Compound	Space group	Functional	Result
ScCuAg2	I-4m2	r2SCAN meta-GGA	V/N 16.7 Å3/atom
orthorhombic Er<sub>2</sub>NiSn<sub>6</sub>	Cmmm, #65	r2SCAN meta-GGA	Er 5d PDOS at E<sub>F</sub> (states/eV/Er atom) 0.44; Ni 3d PDOS at E<sub>F</sub> (states/eV/Ni atom) 0.24; Sn 5s PDOS at E<sub>F</sub> (states/eV/Sn atom) 0.032; Sn 5p PDOS at E<sub>F</sub> (states/eV/Sn atom) 0.23
monoclinic C<sub>24</sub>H<sub>22</sub>Mn<sub>3</sub>N<sub>28</sub>	C2, #5	r2SCAN+rVV10	V/N 11.1 Å3/atom
tetragonal LaMoPO	P4/nmm, #129	r2SCAN meta-GGA	electronic DOS at the Fermi energy 0.31 per eV per atom
monoclinic Na<sub>2</sub>Tm<sub>2</sub>B<sub>2</sub>TeO<sub>10</sub>	P2<sub>1</sub>/c, #14	r2SCAN meta-GGA	elastic stiffness C11 187 GPa; elastic stiffness C12 88.8 GPa; elastic stiffness C13 65.8 GPa; elastic stiffness C22 200 GPa; elastic stiffness C23 68.8 GPa; elastic stiffness C33 214 GPa
orthorhombic Ce<sub>2</sub>NiB<sub>10</sub>	Pbam, #55	r2SCAN meta-GGA	occupation n_2p per B atom 2.4; occupied B 2p band center relative to the Fermi level -5.00 eV
monoclinic TlGaS<sub>2</sub>	C2/c, #15	r2SCAN+rVV10	bulk modulus 40 GPa
monoclinic ordered Sr<sub>3</sub>As<sub>0.5</sub>P<sub>1.5</sub>	P2<sub>1</sub>/c, #14	r2SCAN+rVV10	energy offset between the first and second valence bands 0.00 eV
tetragonal ordered Pd<sub>7</sub>In<sub>0.5</sub>Ga<sub>0.5</sub>	P4/mmm, #123	r2SCAN meta-GGA	average Bader charge of Pd -0.11 e; average Bader charge of In 0.89 e; average Bader charge of Ga 0.71 e
monoclinic C<sub>7</sub>H<sub>15</sub>NaO<sub>7</sub>Te	P2<sub>1</sub>, #4	r2SCAN+SOC	VB spin splitting 0.00 meV; CB spin splitting 0.00 meV
cubic BaRhP	P2<sub>1</sub>3, #198	r2SCAN meta-GGA	elastic stiffness C11 119 GPa; elastic stiffness C12 73.0 GPa; elastic stiffness C44 37.5 GPa
tetragonal Nb<sub>4</sub>W<sub>5</sub>	I4/mmm, #139	r2SCAN meta-GGA	V/N 16.7 Å3/atom
rhombohedral La<sub>7</sub>BiBr<sub>12</sub>	R-3m, #166	r2SCAN+rVV10	La 5d PDOS at E<sub>F</sub> (states/eV/La atom) 0.49; La 4f PDOS at E<sub>F</sub> (states/eV/La atom) 0.14; Bi 6s PDOS at E<sub>F</sub> (states/eV/Bi atom) 0.015; Bi 6p PDOS at E<sub>F</sub> (states/eV/Bi atom) 0.089; Br 4p PDOS at E<sub>F</sub> (states/eV/Br atom) 0.017
orthorhombic C<sub>7</sub>H<sub>6</sub>BrCl	Pna2<sub>1</sub>, #33	r2SCAN+rVV10	electron effective mass 5.30 m_e
NaMo3Se3	P63/m	r2SCAN meta-GGA	450 nm reflectance 42 %; 550 nm reflectance 41 %; 633 nm reflectance 37 %; 650 nm reflectance 36 %
LiThBr5	C2/c	r2SCAN+rVV10	hole eff. mass (12° from c) 5.4 m_e; hole effective mass at 12° from the normal to the bc plane 5.7 m_e; effective hole mass parallel to b 8.1 m_e